First-principles data

We ran HSE06 on sulfur at the nitrogen position next to iron at the gallium position (SN–FeGa) in GaN (charge 0, spin 2, about Cs symmetry, nucleus: Fe with 3 N at 1.97 to 2.05 Å and 1 S at 2.29 Å, part of the defect and with the most spin) (remark: transition-metal guests' couplings missed their lab check; the orbital term is left out, and may be large) and found that its isotropic ⁵⁷Fe hyperfine coupling a is -9.10 MHz and its axial ⁵⁷Fe hyperfine coupling b (A∥ = a + 2b) is 5.68 MHz.
We ran DD-PBE0 on HSE06 geometries on iron at the magnesium position (FeMg) in MgO (charge +1, spin 5/2, about Oh symmetry, nucleus: Fe with 6 O at 2.05 Å, part of the defect and with the most spin) (remark: transition-metal guests' couplings missed their lab check; the orbital term is left out, and may be large) and found that its isotropic ⁵⁷Fe hyperfine coupling a is -22.4 MHz and its axial ⁵⁷Fe hyperfine coupling b (A∥ = a + 2b) is 0.00 MHz.
We ran HSE06 on an interstitial iron atom (Fe_i) in GaAs (charge +2, spin 2, about C3v symmetry, nucleus: Fe with 4 As at 2.48 to 2.61 Å and 6 Ga at 2.86 to 3.00 Å, part of the defect and with the most spin) (remark: transition-metal guests' couplings missed their lab check; the orbital term is left out, and may be large) and found that its isotropic ⁵⁷Fe hyperfine coupling a is -12.0 MHz and its axial ⁵⁷Fe hyperfine coupling b (A∥ = a + 2b) is -4.43 MHz.